Calculated properties

r²SCAN run on tetragonal IrCoBaP2 (I-4m2, no. 119) finished: Im ε_inter at ħω = 3 eV = 11, Im ε_inter at ħω = 5 eV = 6.3
r²SCAN run on cubic IrFeHfSc (F-43m, no. 216) finished: Im ε_inter at ħω = 0.5 eV = 41, Im ε_inter at ħω = 0.75 eV = 45, Im ε_inter at ħω = 1 eV = 32, Im ε_inter at ħω = 1.25 eV = 21, Im ε_inter at ħω = 1.5 eV = 18, Im ε_inter at ħω = 2 eV = 18
r²SCAN run on rhombohedral Zn7Mg2Ca3 (R-3m, no. 166) finished: Im ε_inter at ħω = 0.5 eV = 79, Im ε_inter at ħω = 0.75 eV = 51, Im ε_inter at ħω = 1 eV = 43, Im ε_inter at ħω = 1.25 eV = 30, Im ε_inter at ħω = 1.5 eV = 23, Im ε_inter at ħω = 2 eV = 13
r²SCAN run on CaLaMg2Ni (P4/mmm) finished: Im ε_inter at ħω = 3 eV = 9.7, Im ε_inter at ħω = 5 eV = 4.9
r²SCAN run on Zr2CuGe4 (Cmcm) finished: Im ε_inter at ħω = 3 eV = 20, Im ε_inter at ħω = 5 eV = 12
r²SCAN run on monoclinic Zn2Cu2Ni3 (C2/m, no. 12) finished: Im ε_inter at ħω = 0.5 eV = 65, Im ε_inter at ħω = 0.75 eV = 43, Im ε_inter at ħω = 1 eV = 32, Im ε_inter at ħω = 1.25 eV = 25, Im ε_inter at ħω = 1.5 eV = 23, Im ε_inter at ħω = 2 eV = 19
r²SCAN run on orthorhombic PtMgSr (Pnma, no. 62) finished: Im ε_inter at ħω = 3 eV = 8.7, Im ε_inter at ħω = 5 eV = 2.8
r²SCAN run on rhombohedral SnRh4Mg2Y (R-3m, no. 166) finished: Im ε_inter at ħω = 0.5 eV = 35, Im ε_inter at ħω = 0.75 eV = 44, Im ε_inter at ħω = 1 eV = 44, Im ε_inter at ħω = 1.25 eV = 30, Im ε_inter at ħω = 1.5 eV = 23, Im ε_inter at ħω = 2 eV = 16